Calculated properties

Within DFT (PBEsol), Fe_{C} in 3C-silicon carbide [F-43m] (charge +2, 2 unpaired electrons, Fe relaxed off the site, like an interstitial beside a vacancy) (remark: from a small supercell, whose images affect the defect strongly; rough, as it relaxed to another structure than r2SCAN's; that move may be an artifact of one k-point; rough, as its distortion may be an artifact of one k-point) is found to have a distance from Fe to Si (the 7th nearest Si among the neighbors of Fe and of its starting site) of 3.58 Å.